First-principles data

- 2H-Ge, [0001]–[11$\bar{2}$0] shear strain: +1.5%: PBEsol lowest ω$_{opt}$(Γ) (< 0 if imaginary) 50.35 cm-1
- MgTaN$_2$ [No. 166]: HISS lowest ω$_{opt}$(Γ) (< 0 if imaginary) 220.7 cm-1
- LiCaAs [No. 129]: PBEsol lowest ω$_{opt}$(Γ) (< 0 if imaginary) -138.4 cm-1, average high-frequency dielectric constant 7.170, long-wavelength index of refraction (isotropic average) 2.678
- HfGe2 [Fddd], on the lattice of TiGe2: HSE06 lowest ω$_{opt}$(Γ) (< 0 if imaginary) 116.6 cm-1
- α-AlAsO$_4$, (0001)-plane biaxial strain: +1.5%: PBEsol lowest ω$_{opt}$(Γ) (< 0 if imaginary) 45.62 cm-1
- MgCd$_3$SSe$_3$ [No. 160], (0001)-plane biaxial strain: -1%: r2SCAN lowest ω$_{opt}$(Γ) (< 0 if imaginary) 28.33 cm-1
- Ge3C [R-3m]: r2SCAN lowest ω$_{opt}$(Γ) (< 0 if imaginary) 56.43 cm-1
- Y2Se2Te [Immm]: GAM lowest ω$_{opt}$(Γ) (< 0 if imaginary) 41.02 cm-1